First-principles data

formula & symmetry & method & computed VBM–CBM gap [eV] \\
\hline
PON & I212121 & HSE06 hybrid DFT & 6.81 \\
TlTaBr6Cl2 & P-1 & r2SCAN+rVV10 & 1.79 \\
H4InRb & I41/a, No. 88 & r2SCAN+rVV10 & 4.38 \\
CaThN2 & R-3m & HSE06 hybrid DFT & 2.23 \\